## ordered HfS₁.₅Te₀.₅ in Pm, no. 6
LDA results
remark: doubtful: it includes the strain energy of another functional's geometry
E_form: -1.46 eV/atom

## SrRhGa₃ in I4mm, no. 107, neutral Rh-site vacancy (VRh), 25-atom simulation cell
GGA-PBEsol results
DOS within ~0.4 eV of EF: 0.520 states/eV per atom

## Ti5Co3 in P4/mmm, Ta substituting for Ti (site 1 of 3), 1 in 20
GGA-PBEsol results
DOS within ~0.4 eV of EF: 1.009 states/eV per atom
electron spin polarization in an energy window around EF: 0.41 %
M_tot per cell: 2.466 Bohr magnetons
largest atomic spin magnetic moment: 0.465 Bohr magnetons

## Pd₃Ni in C2/m, no. 12, Fe-for-Ni substitution (FeNi), substituted fraction x = 1/8
r²SCAN results
substitutional energy: -0.75 eV

## Rh₃In in I4/mmm, no. 139, Ge-for-In substitution (GeIn), substituted fraction x = 1/8
HSE06 results
remark: doubtful: it includes the strain energy of another functional's geometry
substitutional energy: -0.34 eV

## Cu₂SnS₃ (010) surface in Fdd2, no. 43, 17.1 Å thin film
PBEsol+D3(BJ) results
remark: doubtful: it includes the strain energy of another functional's geometry
surface formation energy: 0.79 J/m²

## β-Ti₃Au in Pm3̄n, no. 223, Si-for-Au substitution (SiAu), substituted fraction x = 1/8
BEEF-vdW results
substitutional energy: -0.68 eV

## ordered HfSe₁.₄Te₀.₆ in Cm, no. 8
r2SCAN+D3(BJ) results
a-axis lattice constant: 33.09 Å
b lattice parameter: 3.819 Å
cell parameter along the c axis: 6.478 Å

## ordered TiVGe₀.₅Si₀.₅ in P4mm, no. 99, Zr-for-vanadium substitution (Zr_V), substituted fraction x = 1/8
rev-vdW-DF2 results
DOS within ~0.4 eV of EF: 0.661 states/eV per atom

## Cs2MgCdSbAs in I212121
HSE06 results
calculated E_gap: 1.01 eV

## PbI₂ in Cmc2₁, no. 36
r2SCAN+rVV10 results
a-axis lattice constant: 4.559 Å
b lattice parameter: 7.897 Å
cell parameter along the c axis: 14.14 Å
mass density: 6.017 g/cc
mean nearest-neighbour (NN) spacing: 3.235 Å
average bond length from I to its 3 closest atoms: 3.235 Å
expt.: PbI2 (hexagonal, layered, P-3m1): density = 6.2 g/cm³

## YGaI4 in C2/m
r2SCAN+rVV10 results
calculated Eg (direct): 1.382 eV

## Co₂Rh₃NiAl₆ in Immm, no. 71
r²SCAN results
remark: doubtful: it includes the strain energy of another functional's geometry
E_form: -0.85 eV/atom

## Cr₃Rh₅ in Amm2, no. 38
SevenNet-l3i5 (machine-learned potential) results
B0: 230 GPa

## In₆P₅As in Pmm2, no. 25, Zn-for-In substitution (ZnIn) (site 4 of 4), substituted fraction x = 1/12
r2SCAN+D3(BJ)-ATM results
remark: doubtful: it includes the strain energy of another functional's geometry
substitutional energy: 0.80 eV

## PtPd (112̄0) surface in P6̄m2, no. 187, 9.5 Å thin film
r2SCAN+SOC results
calculated E_gap: 0.00 eV

## Zn2GeO4 in R-3, Al substituting for Zn (site 1 of 2), 1 in 12
r²SCAN results
remark: doubtful
substitutional energy: -2.34 eV

## MgCdHg2S4 in I-42m, Tl substituting for Cd, 1 in 8
HSE06 results
remark: doubtful
M_tot per cell: 1 Bohr magnetons

## CdHgS2 in I-42d, In substituting for Cd, 1 in 8
r²SCAN results
substitutional energy: 0.44 eV

## V₂PdAgS₄ (112̄0) surface in P3̄m1, no. 164, 7.8 Å thin film
GGA-PBEsol results
surface formation energy: 1.21 J/m²

## Mn₂ZrWO₈ (010) surface in Cmmm, no. 65, 3.5 Å thin film
GGA-PBEsol results
remark: not the ground state
IP: 7.02 eV

## Y₂CoNi₃As₄ in C222, no. 21, Sb-for-As substitution (SbAs) (site 3 of 3), substituted fraction x = 1/12
r²SCAN results
DOS within ~0.4 eV of EF: 0.333 states/eV per atom
electron spin polarization in an energy window around EF: 2.63 %
M_tot per cell: 4.537 Bohr magnetons
largest atomic spin magnetic moment: 1.405 Bohr magnetons

## HfZrC in P3m1, no. 156, neutral Zr-site vacancy (VZr), 27-atom simulation cell
HSE06 results
DOS within ~0.4 eV of EF: 0.499 states/eV per atom

## WAlO₄ (100) surface in Cmmm, no. 65, 15.9 Å thin film
r²SCAN results
DOS within ~0.2 eV of EF: 0.099 states/eV per atom

## Sc₃C₂Sb in P6₃/mmc, no. 194
optB88-vdW results
DOS within ~0.4 eV of EF: 0.557 states/eV per atom

## In₂PBi in I4̄2d, no. 122, neutral P-site vacancy (VP), pure-element reservoirs, 32-atom supercell
r²SCAN results
remark: doubtful
ΔEf: 2.26 eV

## Y₂Pt₆P in C2/m, no. 12
r²SCAN results
E_form: -1.07 eV/atom

## Hg₃SSe₂ in Cmc2₁, no. 36
PET-OMAD-S (machine-learned potential) results
E_form: -0.20 eV/atom

## Hf6NiPd5Ga6 in P-6, middle pair
TM results
DOS within ~0.4 eV of EF: 0.431 states/eV per atom

## RbCaCO3F in P-6m2, (11-20) surface, 5.1 Å film
GAM results
remark: doubtful: it includes the strain energy of another functional's geometry
surface formation energy: 0.41 J/m²

## CsVP2S7 in C2, neutral S vacancy (site 4 of 4), 33-atom cell, from the pure elements
HSE06 results
ΔEf: 1.24 eV

## Y4SiPSe2 in P2/m
r²SCAN results
average bond length from Se to its 6 closest atoms: 2.962 Å